| Compound | Space group | Case | Theory | Remark | Result |
|---|---|---|---|---|---|
| aqueous reaction of [Cu(H2O)4]⁺ with C2H4N4 to form [Cu(C2H4N4)(H2O)2]⁺ and 2 H2O | - | ligand, in any protonation state: 3-amino-1,2,4-triazole | PBE0-D3(BJ)/SMD//B3LYP-D4 with no outer waters | the same calculation in ωB97M-V/SMD missed its lab check; the method's mean absolute error on like measurements is 8.8 log units | common logarithm of the equilibrium binding constant at 25 °C 8.0 |
| vitreous SiO2 | - | reaction Si-O + H2 → Si-H + H-O of one molecule with one Si-O bond, site selected as typical, Si–O distance 1.63 Å, first shell of 4 O for the attacked Si and 2 Si for the leaving O, Si–O–Si = 128° | PBE0-D3(BJ) on r2SCAN+rVV10 geometries | a learned potential made the glass | theoretical band gap at Γ of the host cell before the molecule is added 8.24 eV; theoretical cell bandgap at the Γ point with the molecule adjacent, prior to reaction 8.29 eV; theoretical supercell bandgap at the Γ point in the transition state 7.22 eV; theoretical zone-centre energy gap of the cell at the product geometry 7.76 eV |
| a-HfO2 with 6.7 OH/nm² | - | reaction O-H* + ZrCp(NMe2)3 → O-Zr(C5H5)(NMe2)2* + HNMe2 (first ligand exchange), cell cross-section 1.19 nm² parallel to the surface | ωB97M-V//r2SCAN+rVV10 | not checked against measurements; one patch of a glass that a learned potential made; other bonds change too | reaction energy with both reactants and products at infinite separation -1.49 eV; energy change from separated reactants to products still adsorbed on the surface -2.18 eV; ΔE_des of the gaseous product 0.69 eV |
| gas-phase reaction SbMe → Sb + Me | - | - | a collision-limit estimate on ωB97M-V//PBE0-D3(BJ) | not checked against measurements | log10 k_∞ (s⁻¹), upper bound, 200 °C -7.3; log10 k_∞ (s⁻¹), upper bound, 300 °C -3.2; log10 k_∞ (s⁻¹), upper bound, 400 °C -0.4 |
| OH* on Si-terminated CoSi2(111) | - | - | rev-vdW-DF2 | - | net adsorbate charge (Bader partitioning of the electron density) -0.79 e; change in work function due to adsorption of one adsorbate per 1.12 nm² -0.08 eV; highest harmonic vibrational frequency of the adsorbate 3675 cm-1 |
| interstitial C at the (211) twin boundary in θ-CuAl2 | - | one solute atom per 0.74 nm² | RPBE | not checked against measurements | Rice-Wang change in work of separation per solute atom, solute at its most stable site on either fracture surface (negative if embrittling) -0.16 eV |
| aqueous species Pb(NH3)(H2O)5²⁺ | - | distorted pentagonal pyramidal, singlet | B3LYP-D4/C-PCM with no outer waters | - | O–H distance for the bond involving the most positive hydrogen atom 0.971 Å; zero-point energy (ZPE) 406.4 kJ mol⁻¹; CN of Pb 6 |
| gaseous MgH(iPr) | - | name: hydrido(isopropyl)magnesium | ωB97M-V//ωB97X-D3(BJ) | - | C 2p contribution to the orbital from which the electron is removed in vertical ionisation 61 %; H 1s contribution to the orbital from which the electron is removed in vertical ionisation 29 %; hole-orbital weight outside the occupied free-atom shells (vertical ionization) 4 %; rms radius of the orbital vacated by ionization without geometry relaxation 1.9 Å |
| one adsorbed Ir atom on an Ta(110) substrate | - | - | r2SCAN+rVV10 | this method missed its lab check on metal adatoms | E_b of the adatom relative to the free atom (negative = bound) -8.450 eV |
| the gas-phase dissociative ionization e⁻ + NiF(acac) → Ni(acac)⁺ + F + 2 e⁻ | - | acac: acetylacetonato | r2SCAN-D4//ωB97X-D3(BJ) | not checked against measurements | 0 K thermochemical threshold energy 11.89 eV |
| Pca2_1 ZrO2 (101) slab in vacuum (8 cation layers) | - | 1 × (2 Cl in place of one O) on each side of the 37 Å² cell, polar c-axis, sides named by the as-cut polarization direction | r2SCAN+rVV10 | not checked against measurements; the film left that phase as it relaxed, and what it became depends on the search | slab excess energy over the bulk crystal and isolated HCl and H2O at 0 K, divided by the combined area of both faces 0.684 J/m2; E_rel w.r.t. bulk monoclinic P21/c, HCl(g) and H2O(g) at 0 K 232.8 meV per cation; substitution energy per O replaced with 2 Cl, relative to the clean slab, with HCl as reactant and H2O as by-product (negative if exothermic) -3.376 eV; electron potential energy in vacuum outside the positive polar surface minus that outside the negative one 0.01 eV |
| β-Si3N4(0001) with 6.0 NH2 and 6.0 NH per nm² | - | band of the Hf-N stretch of NH2 bonded to Hf (mixed with the rock of NH2 bonded to Hf and Si; motion of the slab's own bonds; one mode per cell) at the reacting site after the step N-HfCl3* + NH3 → N-HfCl2(NH2)* + HCl (earlier: HfCl4 binds at N-H and loses Cl as HCl), 1.5 nm² cell | rev-vdW-DF2 | the product may have lower forms | avg. bond length (stretching bonds) 2.119 Å |
| aqueous reaction H3PO4 + [Si(OH)3(OAl(OH)3)]⁻ → Si(OH)3(OP(O)(OH)2) + [Al(OH)4]⁻ | - | undissociated solutes at 1 mol L⁻¹ in pure water, no explicit solvent molecules | PBE0-D3(BJ)/SMD//B3LYP-D4 | checked against only a few measurements | Gibbs free energy change for the reaction at 25 °C 32.4 kJ mol⁻¹ |
| CaSi2 | R-3m | Si vacancy | RPBE + transition-state theory with r2SCAN vibrations | the same calculation in r2SCAN missed its lab check on diffusion in compounds | log10 of the defect diffusivity in the basal plane in cm²/s at 300 °C -4.7 |
| clean Co(0001) | - | reaction Ru(tmm)(CO)3 → Ru(tmm)(CO)2* + CO* (Ru(tmm)(CO)3 = tricarbonyl(trimethylenemethane)ruthenium) at a full inhibitor layer of (dimethylamino)trimethylsilane (bound by SiMe3(NMe2) → SiC5H14N* + ½ H2; 2.0 per nm²), less one molecule per cell,, surface cell area 1.47 nm², p = 10 Pa | transition-state theory on r2SCAN+rVV10 | not checked against measurements; from a constrained structure, not a true saddle; with estimated vibrations | lg(A/s⁻¹) for the forward reaction of the adsorbed reactant, T = 250 °C 13.1; base-10 logarithm of the unimolecular rate constant from the adsorbed state in s⁻¹ at 250 °C 11.0 |
| amorphous In-Ga-Zn oxide (In:Ga:Zn = 1:1:4) | - | Zn atom (bonded to 3 O; to 4 O without the defect; 1.82 Å from the defect) at an O vacancy (charge 0; the missing O was bonded to 1 Ga and 2 Zn; nearest metals Zn at 1.5 Å, Ga at 1.6 Å, Zn at 1.8 Å, Zn at 3.4 Å and In at 3.6 Å) | LAK on r2SCAN geometries | such values missed their lab check; a learned potential made the glass | ⁶⁷Zn quadrupole coupling C_Q (eQV_zz/h) -13.5 MHz |